Calculated properties

Formula & Space group & Case & Method & Result \\
\hline
C8H18N2Se4 & C2/m, #12 & - & HSE06+D3(BJ) & calculated minimum direct energy gap 2.520 eV \\
C4H12Si & Pnma, #62 & at p = 8 GPa & r2SCAN+rVV10 & calculated minimum direct energy gap 6.897 eV \\
CdPb6Se7 & I4/mmm, #139 & - & GW (G0W0@r2SCAN) & calculated minimum direct energy gap 0.935 eV \\
Cu2K4AsSb & Amm2, #38 & -2% strain applied along the [100] axis & hybrid DFT (HSE06) & calculated minimum direct energy gap 1.970 eV; direction-averaged hole mass mh (harmonic mean) 1.445 m_e \\
C22Br14 & C2/m, #12 & - & rVV10 & calculated minimum direct energy gap 1.873 eV \\
Be5Hg3S7Se & P3m1, #156 & - & GLLB-SC & calculated minimum direct energy gap 1.214 eV \\
Pb3SnRb4Br12 & I4/m, #87 & - & TM & calculated minimum direct energy gap 1.720 eV \\
InGa5P4Sb2 & Pmm2, #25 & - & PBE0 & calculated minimum direct energy gap 1.624 eV \\
C8H4Sb2 & P21/c & - & HSE06+D3 & calculated minimum direct energy gap 1.426 eV \\
2H-CuYO2 & - & biaxial ε∥ = -1.5%, (0001) plane & GW (G0W0@r2SCAN) & calculated minimum direct energy gap 3.728 eV; median energy of optical transitions 7.902 eV \\
C14H14Cl2N2O4Pt & C2/c & at 3 GPa & rVV10 & calculated minimum direct energy gap 2.037 eV \\
LiP3O8 & C2/m, #12 & - & DD-r2SCANH & calculated minimum direct energy gap 9.261 eV; median energy of optical transitions 18.01 eV \\